Computed values

A surface Cu atom (bonded to 9 Cu, and to O of the adsorbate; 0.1 Å above the adsorbate-free surface's top heavy atom) beside intact adsorbed SiMe3(OMe) on bare Cu(111) (coverage 1.14 per nm²) was studied in r²SCAN ΔSCF on r²SCAN+rVV10 geometries (remark: its lab check passed, but had no case like this), where its core-level Cu 2p3/2 binding energy (from the Fermi level, calibrated to one measured line) equals 932.41 eV, its core-level Cu 2p3/2 binding-energy shift (relative to the substrate's own line) equals -0.39 eV, its initial-state part of the Cu 2p3/2 shift (relative to the substrate's own line) equals -0.46 eV and its final-state (screening) part of the Cu 2p3/2 shift (relative to the substrate's own line) equals 0.07 eV.